Compound & Symmetry & Method & ρ [g/cm³] & Mean nearest-neighbour (NN) spacing [Å] & a-axis length [Å] & Cell parameter along the b axis [Å] & c lattice constant [Å] & ⟨d$_{NN}$⟩ (Al site, 6-fold coordination) [Å] \\
\hline
orthorhombic AlCu$_2$GaO$_4$ & Imm2 & DFT-r2SCAN & 5.720 & 1.880 & 2.906 & 22.77 & 5.049 & 1.918 \\